First-principles data

When the (100) facet of Hf₂ZrNbN₄ [I-4m2, No. 119] (9.0 Å film) is calculated with PET-OMAD-S (machine-learned potential), the specific surface energy is 1.32 J m-2.
When the (100) facet of Pd₇AlGe₂ [I4/mmm, No. 139] (6.0 Å film) is calculated with r2SCAN+D3(BJ)-ATM, the specific surface energy is 1.60 J m-2.